Calculated properties

At the r2SCAN+D4 level, NaOH (Pbcm) shows a ΔHf of -1.49 eV atom⁻¹. In experiments on NaOH (α, Cmcm), the formation enthalpy is -426.6 kJ/mol (298 K). At the PET-OMat-S (machine-learned potential) level, TiAgGa2 (P4/mmm) shows an isotropic shear modulus μ (Hill approximation) of 49.10 GPa, an isotropic Young's modulus in the Voigt–Reuss–Hill (VRH) scheme of 127.1 GPa, an elastic stiffness constant C11 of 154.6 GPa, an elastic stiffness constant C12 of 76.19 GPa, an elastic stiffness constant C13 of 73.64 GPa and an elastic stiffness constant C33 of 169.4 GPa. According to HSE, a free-standing 2D crystal of BiSBr has a calculated band gap of 2.44 eV. According to GGA-PBE, Cs4BiTaF12 (P-3m1) (-3% uniaxial strain along [1-100]) has a strain energy per atom of 1.655 meV/atom and a σ_uniaxial (tensile > 0) of -0.594 GPa.